Q: What does PBEsol give for Ru$_{2}$TbP$_{2}$ in I4/mmm?
A: The PBEsol orientation-averaged coefficient of linear thermal expansion α at 300 K in the full quasiharmonic approximation is 8.9 10⁻⁶/K and the fraction of the positive thermal expansion canceled by negative-Grüneisen modes at 300 K (PBEsol) is 0.0 %.